Crystal	Space group	Case	Functional	Remark	Result
m-HfO₂	-	niobium–barium defect pair (Nb_Hf–Ba_Hf), charge 0, spin 1/2, about C1 symmetry, nucleus: O with 2 Hf at 2.00 to 2.06 Å, 1 O at 2.04 Å and 1 Ba at 2.45 Å, 2.04 Å from the atom with the most spin	HSE06	this charge is never the stable one	isotropic ¹⁷O hyperfine coupling a -66.4 MHz; axial ¹⁷O hyperfine coupling b (A∥ = a + 2b) -72.1 MHz; quadrupole coupling eQVzz/h of ¹⁷O -6.22 MHz; field-gradient asymmetry η 0.37; net spin on the atom (in its Voronoi cell) 0.425 electrons; net s spin on the atom (in its PAW sphere) 0.011 electrons
α-Al2O3	R-3c	Hf on Al's site next to Zn on Al's site, charge -1, spin 1/2, about C1 symmetry, nucleus: O with 2 Al at 1.78 to 1.88 Å, 1 Zn at 1.96 Å and 1 Hf at 2.13 Å, 2.13 Å from the atom with the most spin	r²SCAN on HSE06 geometries	in a test radical the isotropic part was over 25% off the all-electron value	isotropic ¹⁷O hyperfine coupling a -19.3 MHz; axial ¹⁷O hyperfine coupling b (A∥ = a + 2b) -3.81 MHz
HfZrO₄	#7	hydrogen–lanthanum defect pair (Hᵢ–La_Hf), polar orthorhombic phase, Hf and Zr in alternate (001) planes, charge -1, spin 1/2, about C1 symmetry, nucleus: O with 2 Zr at 2.11 to 2.30 Å and 2 Hf at 2.13 to 2.20 Å, 2.3 Å from the atom with the most spin	r²SCAN on HSE06 geometries	this charge is never the stable one; in a test radical the isotropic part was over 25% off the all-electron value	isotropic ¹⁷O hyperfine coupling a -10.8 MHz; axial ¹⁷O hyperfine coupling b (A∥ = a + 2b) -3.31 MHz
baddeleyite (ZrO₂)	-	nitrogen–lanthanum defect pair (N_O–La_Zr), charge -1, spin 1/2, on the O site with 4 Zr at a mean 2.21 Å, about C1 symmetry, nucleus: O with 3 Zr at 2.05 to 2.17 Å, 2.85 Å from the atom with the most spin	PBEsol on HSE06 geometries	this charge is never the stable one	isotropic ¹⁷O hyperfine coupling a -5.25 MHz; axial ¹⁷O hyperfine coupling b (A∥ = a + 2b) -6.00 MHz; quadrupole coupling eQVzz/h of ¹⁷O -0.52 MHz; net spin on the atom (in its Voronoi cell) 0.038 electrons